DFT results

Compound  Space group  Case  Functional  Remark  Result
hexagonal lanthanum sesquioxide  -  substitutional Co on the La site (Co_La), total spin moment of 5 μB in the +3 charge state and 6 μB in the +2 charge state  HSE06  the same atoms are lower as another defect; may be a broken-symmetry spin state; the spin is unsure; the host also self-traps holes; from an extrapolated curve; such barriers missed their lab check, and real ones can be far lower  classical capture barrier from the configuration-coordinate curves (hole capture at charge +2) 0.08 eV; Marcus capture barrier (hole capture at charge +2) 0.08 eV
HfZrO4  Pc  vacancy of Hf, net spin 0 μB at charge 0 and 1 μB at charge -1  HSE06  the same atoms are lower as another defect; a lower electronic state was found; the carrier changes its orbital on the way; one vibration describes it poorly; the host also self-traps holes; such barriers missed their lab check, and real ones can be far lower  classical capture barrier from the configuration-coordinate curves (hole capture at charge -1) 0.38 eV; Marcus capture barrier (hole capture at charge -1) 0.21 eV